compound; case; functional; remark; result
reduced-density amorphous InGaZnO4 (ρ = 5.24 g cm⁻³); "O atom (bonded to 3 In and 1 Ga; to 3 In without the defect; 3.94 Å from the defect) at interstitial H (charge -1; as a hydroxyl; nearest metals Zn at 2.5 Å, In at 2.7 Å, In at 2.9 Å, Zn at 3.0 Å and In at 3.4 Å)"; DFT-r2SCAN; "such values missed their lab check; a learned potential made the glass; the structure isn't a minimum in HSE06; it may ionize in a larger cell; metals trap two of the electrons, and in HSE06 such forms are almost never as stable as charge +1"; "¹⁷O quadrupolar coupling constant C_Q 1.93 MHz; asymmetry ηQ of the quadrupole coupling tensor 0.63"
amorphous In-Ga-Zn-O (In:Ga:Zn = 1:1:2); "O atom (bonded to 1 In, 1 Ga and 2 Zn; 3.03 Å from the defect) at interstitial H (charge -1; as H on metal; nearest metals Zn at 1.7 Å, In at 1.9 Å, Zn at 2.7 Å, Ga at 2.9 Å and Zn at 3.4 Å)"; HSE06 on r2SCAN geometries; "such values missed their lab check; a learned potential made the glass; usually not the lowest form at this charge; includes a lasting rearrangement of the glass"; ¹⁷O quadrupolar coupling constant C_Q -4.09 MHz
amorphous In-Ga-Zn-O (In:Ga:Zn = 2:1:2); "O atom (bonded to 3 In and 1 Zn; 2.65 Å from the defect) at an O vacancy holding two H (charge +2; as one H on metal and a hydroxyl; the missing O was bonded to 3 In and 1 Ga; nearest metals Ga at 1.8 Å, In at 2.3 Å, In at 2.5 Å, In at 2.5 Å and Ga at 3.6 Å)"; LAK on r2SCAN geometries; "such values missed their lab check; a learned potential made the glass"; ¹⁷O quadrupolar coupling constant C_Q -1.49 MHz
amorphous In-Ga-Zn-O (In:Ga:Zn = 2:1:1); O atom (bonded to 2 In and 2 Zn at 1.97 to 2.24 Å), melt-quench model no. 1, without defects; r2SCAN with semicore states; "such values missed their lab check; a learned potential made the glass; the sign means little, as η is near 1"; ¹⁷O quadrupolar coupling constant C_Q -1.93 MHz
amorphous In-Ga-Zn-O (In:Ga:Zn = 4:2:3); O atom (bonded to 1 In and 3 Zn at 1.98 to 2.16 Å), melt-quench model no. 4, without defects; DFT-r2SCAN; "such values missed their lab check; a learned potential made the glass; the sign means little, as η is near 1"; "¹⁷O quadrupolar coupling constant C_Q 2.26 MHz; asymmetry ηQ of the quadrupole coupling tensor 0.97"